r²SCAN with a full core hole gives an O atom (neighbours Ga at 1.78 Å (which has 3 O), Ga at 1.90 Å (4 O), In at 2.26 Å (5 O); 2.83 Å from the defect) at an O vacancy (charge +2; the missing O was bonded to 1 In, 1 Ga and 2 Zn; nearest metals In at 2.2 Å, Ga at 2.4 Å, Zn at 2.4 Å, Zn at 2.5 Å and In at 3.6 Å) in amorphous InGaZnO4 cooled from the melt at 270 K/ps (broadened by 1 eV, energy scale aligned to the experimental peak of ZnO) (remark: not checked against measurements; a learned potential made the glass) an absolute height of the 1st of 4 peaks in the oxygen K-edge absorption spectrum of 0.40 Mb, a σ_abs at O K-edge peak 2 of 4 of 0.91 Mb, an O K-edge XANES intensity at the top of peak 3 of 4 (as a cross section) of 1.00 Mb and a σ_abs at the 4th of 4 O K-edge maxima of 0.45 Mb.